{"formula": "Bi2Sb2Se3Te2S", "sg": "Pm, No. 6", "xc": "r2SCAN+D3(BJ)", "remark": "doubtful: it includes the strain energy of another functional's geometry", "ΔH_mix relative to Bi2Sb2Se3Te3 (Pm) and Bi2Sb2Se3S3 (Pm) [meV/atom]": -14.28}